formula & space group & case & theory & result & experiment \\
\hline
Ti2AlN MAX phase & - & - & r2SCAN+rVV10 & lattice constant a 2.970 Å; lattice constant c 13.601 Å & a = 2.98, c = 13.61 Å (MAX phase) \\
ZnB12O14(OH)10 & P21/c & on the r2SCAN+rVV10 structure & TASK & theoretical least direct gap 8.42 eV & - \\